The (010) surface of WMo2Ge6 (Immm) (8.2 Å film) was studied in optB88-vdW, where its WF equals 4.6 eV.
Within r2SCAN, neutral Ti on the Hf site in rhombohedral Hf₃Zr₃TiN₈ (R3̄m) (30-atom cell) is found to have an average outward displacement of the defect's nearest neighbors of -0.023 Å and a max. displacement of host atoms of 0.042 Å.